Simulation summary

When Sb(N) in wurtzite AlN (charge +1, spin 1/2, about C3v symmetry, nucleus: Sb with 4 Al at 2.39 to 2.55 Å, part of the defect and with the most spin) is calculated with PBEsol on HSE06 geometries, the CQ(¹²¹Sb) is -777 MHz and the spin density integrated over the atom's Voronoi cell is 0.396 electrons.